Simulation summary

alpha-germanium(II) selenide [Pnma]
functional: HSE06 hybrid DFT
theoretical band gap: 1.3 eV
measured: band gap = 1.1 eV (orthorhombic, indirect)